Simulation summary

Crystal, Symmetry, System, Method, Remark, Result
MoRuAl, I4mm, "(110) surface, 10.4 Å film", r²SCAN, -, avg. NN distance rNN 2.557 angstrom; vertical distance between the film's topmost and bottommost nuclei 8.578 angstrom; shortest interatomic distance 2.518 angstrom
InAlBP3(010) slab, Imm2, 7.4 Å thick layer, SevenNet-l3i5+D3(BJ) (machine-learned potential), -, surface energy γ 0.95 J/m²
CsLiHgTe2, I-4m2, "Sb substituting for Hg, 1 in 5", TASK, -, total magnetic moment per cell 0.973 μ_B; largest on-site spin moment 0.199 μ_B
MgCd2Cl6, -, "neutral missing chlorine atom (V_{Cl}) (next to 1 Cd and 2 Mg) in a sheet, 27 atoms/cell", PBEsol, doubtful, ionization potential 4.99 eV
Ni3InAl2, P4/mmm, "(110) surface, 6.2 Å film", LDA, doubtful: it includes the strain energy of another functional's geometry, surface energy γ 1.70 J/m²
MgCd4S3Se2, R3m, "(11-20) surface, 6.3 Å film", r²SCAN, -, EA 3.79 eV
Cs2UBr6, Fm-3m, "neutral missing cesium atom (V_{Cs}), 36 atoms/cell", PBEsol0, doubtful, calculated width of the largest electronic gap close to EF 1.724 eV
ordered Sc0.4Ga0.2Al0.4N, R3m, "substitutional mercury on the aluminum site (Hg_{Al}) (site 2 of 2), 1 out of 8", r²SCAN, -, total magnetic moment per cell 1 μ_B; largest on-site spin moment 0.155 μ_B
MAX-phase Zr2GaC(11-20) slab, -, 8.2 Å thick layer, PBEsol, -, vacuum work function 2.97 eV
ordered InP0.875As0.125, Pmmm, "substitutional tin on the indium site (Sn_{In}) (site 1 of 4), 1 out of 16", PBEsol, -, substitution energy -0.17 eV
AgGa2Se4, P-42m, "Cu substituting for Ag, 1 in 4", r2SCAN+SOC, doubtful: it includes the strain energy of another functional's geometry, substitution energy -0.24 eV
ScZrP2, P4/mmm, "substitutional boron on the phosphorus site (B_{P}) (next to 2 Sc and 4 Zr), 1 out of 16", PBEsol, -, density of electronic states g(E) within roughly 0.4 eV on either side of the Fermi level 0.307 states/eV per atom
Cd2SnS2Se, P3m1, -, HISS, -, calculated band gap 0.65 eV
V4WSn, Cmmm, -, LDA, -, density of electronic states g(E) within roughly 0.4 eV on either side of the Fermi level 0.956 states/eV per atom
Ti4Ag2Al9Fe, Cm, large pair separation, PBEsol, doubtful, pair binding energy (negative = bound) 0.422 eV
α-CuInSe2, -, "substitutional chlorine on the selenium site (Cl_{Se}), 1 out of 16", HSE06, doubtful: it includes the strain energy of another functional's geometry, substitution energy 1.05 eV
Li2CaGe(110) slab, Fm-3m, 9.3 Å thick layer, MACE-MPA-0 (machine-learned potential), -, surface energy γ 0.66 J/m²
CaCu7O12, Im-3, -, HISS, -, density of electronic states g(E) within roughly 0.4 eV on either side of the Fermi level 0.208 states/eV per atom
NaHgPbSb, F-43m, "substitutional tin on the antimony site (Sn_{Sb}), 1 out of 8", PBEsol, doubtful, substitution energy 0.23 eV
CaAlAsO, P63mc, -, HSE06, -, calculated minimum vertical band gap 3.188 eV
Rh5Pd(110) slab, P4/mmm, 7.6 Å thick layer, vdW-DF, -, vacuum work function 4.96 eV
ordered Sn0.75Si0.25AsS, P1, -, PBE0-1/3, -, calculated band gap 2.67 eV
Y2SnC, R-3m, "neutral C vacancy, 28-atom cell", r²SCAN, -, density of electronic states g(E) within roughly 0.4 eV on either side of the Fermi level 0.361 states/eV per atom
ordered MgSe0.75S0.25, P-43m, -, r²SCAN, -, B0 53 GPa
YZrAs(100) slab, I4/mmm, 4.0 Å thick layer, HISS, -, calculated band gap 0.00 eV
CaCu2S2, P-3m1, "substitutional selenium on the sulfur site (Se_{S}), 1 out of 18", r²SCAN, -, lattice constant a 3.905 angstrom; unit-cell parameter c 6.523 angstrom; average nearest-neighbor distance at the 4-coordinate dopant site 2.496 angstrom; change in cell volume per atom 0.807 %
BaBi5(100) slab, Immm, 5.1 Å thick layer, PBEsol, doubtful, density of electronic states g(E) within roughly 0.2 eV on either side of the Fermi level 0.401 states/eV per atom
Zr5GaSn2(101) slab, I4/mcm, 12.2 Å thick layer, r2SCAN+SOC, -, vacuum work function 3.56 eV
Fe3GaAl, R-3m, "(10-11) surface, 16.7 Å film", PET-OMat-S (machine-learned potential), -, surface energy γ 1.73 J/m²
Ta3Nb4(110) slab, I4/mmm, 7.0 Å thick layer, HSE06, -, density of electronic states g(E) within roughly 0.2 eV on either side of the Fermi level 0.875 states/eV per atom
Pd5SnSi, P4/mmm, "Al substituting for Si, 1 in 4", r²SCAN, -, density of electronic states g(E) within roughly 0.4 eV on either side of the Fermi level 0.218 states/eV per atom
AgF, P6_3/mmc, "neutral fluorine self-interstitial (F_{i}), 36 atoms/cell", r²SCAN, -, maximum atomic displacement in the host lattice 0.418 angstrom